First-principles data

DFT-r2SCAN predicts that AgInLa2Sb4 (P-4m2) (pressurized to 1.5 GPa) has a mean atomic volume of 27 Å³/atom.

DFT-PBE predicts that Ni3Pd3Rb4S8 (C2) has a mean atomic volume of 25 Å³/atom.

DFT-PBEsol predicts that O5TiW (Pm) (pressurized to 5 GPa) has a mean atomic volume of 12 Å³/atom.

DFT-PBEsol gives CoNiPt2 (Cmmm) (remark: not the ground state) a mean atomic volume of 13 Å³/atom.